Calculated properties

Task: estimate the r2SCAN meta-GGA result for Cu substituting for Mg in MgSc2SnO6 (R3) (1 in 4).
Answer: substitutional energy 5.41 eV

Task: estimate the PET-MAD-S 1.6 (machine-learned potential) result for a neutral P vacancy (next to 2 Al and 2 In) in In2Al3P5 (I-4m2) (30-atom cell, from the pure elements).
Answer: formation energy E_f 3.20 eV

Task: estimate the r2SCAN meta-GGA result for a (11-20) slab of rhombohedral InGaP2 (R-3m) (slab thickness = 9.9 Å).
Answer: surface energy σ 0.75 J/m²

Q: What does SCAN give for a (0 1 0) slab of brookite titanium dioxide (slab thickness = 4.6 Å) (remark: doubtful: it includes the strain energy of another functional's geometry)?
A: The surface energy σ is 0.98 J/m².
In experiments on TiO2 (brookite, Pbca), the mean surface energy is 1 J/m² (calorimetry).

Q: What does MEAM (force field) give for orthorhombic MnFe2Ni3 (Amm2)?
A: The lowest optical phonon frequency at Γ (imaginary shown as negative) is 152.4 cm-1.

Task: estimate the r2SCAN meta-GGA result for tetragonal MnNi6Cd (P4/mmm).
Answer: computed Eg 0.00 eV

Task: estimate the r2SCAN meta-GGA result for the (100) surface of MgCdTe2 (Pmn21) (11.4 Å film).
Answer: electron affinity χ 3.36 eV

Task: estimate the DFT (PBEsol) result for Mn2Fe5Ni3 (P2/m) (remark: doubtful).
Answer: electronic density of states near the Fermi level (within about 0.4 eV) 1.095 states/eV per atom, spin polarization P close to the Fermi level -7.16 % and maximum local spin moment 2.486 μ_B